Calculated properties

YCu6Ga6 intermetallic (No. 71), (0 1 0) face / DFT-r2SCAN (remark: on the YGa4 side of (010), nearest to Ga and Y) / DFT-r2SCAN reaction barrier for NH3 dissociation starting from the free molecule and clean surface 0.15 eV / Ea(NH3* dissociation, r2SCAN) 1.28 eV / transition-state energy ETS for dissociative adsorption of NH3 (r²SCAN) 0.15 eV / r2SCAN dissociative adsorption energy of NH3 (adjacent fragments) -0.26 eV
Sr5CuIn2 intermetallic (No. 46), (2 1 1) face / DFT-r2SCAN (remark: on the first side of (211), with the saddle 0.03 eV below the gas) / DFT-r2SCAN reaction barrier for NH3 dissociation starting from the free molecule and clean surface 0.00 eV
SiTe3Y4(1 0 -1) slab (No. 13) / DFT-r2SCAN (remark: on (10−1), N next to Y, H to Si and Y) / DFT-r2SCAN reaction barrier for NH3 dissociation starting from the free molecule and clean surface 0.01 eV / Ea(NH3* dissociation, r2SCAN) 1.06 eV / transition-state energy ETS for dissociative adsorption of NH3 (r²SCAN) 0.01 eV / r2SCAN dissociative adsorption energy of NH3 (adjacent fragments) -0.69 eV
HfGe (hafnium germanide) (No. 63), (1 1 1) face / DFT-r2SCAN (remark: on (111), nearest to Ge and Hf) / DFT-r2SCAN reaction barrier for NH3 dissociation starting from the free molecule and clean surface 0.08 eV / Ea(NH3* dissociation, r2SCAN) 1.17 eV / transition-state energy ETS for dissociative adsorption of NH3 (r²SCAN) 0.08 eV / r2SCAN dissociative adsorption energy of NH3 (adjacent fragments) -0.30 eV